DFT results

Within G0W0@r²SCAN, PbInF7 in P21 is found to have a calculated direct–fundamental quasiparticle gap difference (G₀W₀, electron–hole interaction neglected) of 0.02 eV.

KCl3 in Pnma was studied in G0W0@r²SCAN, where its calculated direct–fundamental quasiparticle gap difference (G₀W₀, electron–hole interaction neglected) equals 0.09 eV.

Within G0W0@r²SCAN, lucabindiite (KAs4O6Cl) is found to have a calculated direct–fundamental quasiparticle gap difference (G₀W₀, electron–hole interaction neglected) of 0.06 eV.